orthorhombic SnSi5C6 in #25 was studied in PET-OMAD-S (machine-learned potential), where its arithmetic mean of the Voigt and Reuss shear moduli equals 147.8 GPa, its Young's modulus E in the Hill approximation equals 354.5 GPa, its Poisson's ratio (Hill) equals 0.199, its hardness (Vickers, empirical estimate) equals 22.32 GPa, its polycrystalline longitudinal elastic wave velocity vl equals 9.782 km/s and its aggregate shear-wave velocity VS equals 5.995 km/s.
Within SevenNet-l3i5 (machine-learned potential), La2PtCuP2 in P-6m2 is found to have an arithmetic mean of the Voigt and Reuss shear moduli of 39.87 GPa, a Young's modulus E in the Hill approximation of 105.2 GPa, a single-crystal elastic constant C11 of 170.7 GPa, a single-crystal elastic constant C12 of 86.37 GPa, a single-crystal elastic constant C13 of 66.15 GPa and a single-crystal elastic constant C33 of 118.0 GPa.
Within SevenNet-0 (machine-learned potential), tetragonal CrRh4 in #87 is found to have an arithmetic mean of the Voigt and Reuss shear moduli of 37.87 GPa, a Young's modulus E in the Hill approximation of 107.7 GPa, a single-crystal elastic constant C11 of 267.1 GPa, a single-crystal elastic constant C12 of 202.1 GPa, a single-crystal elastic constant C13 of 220.4 GPa and a single-crystal elastic constant C33 of 236.9 GPa.
Within PET-OMat-S+D3(BJ) (machine-learned potential), NbRuAs in F-43m is found to have an arithmetic mean of the Voigt and Reuss shear moduli of 64.40 GPa, a Young's modulus E in the Hill approximation of 173.2 GPa, a single-crystal elastic constant C11 of 255.4 GPa, a single-crystal elastic constant C12 of 151.1 GPa, a single-crystal elastic constant C44 of 74.15 GPa and a Poisson's ratio (Hill) of 0.345.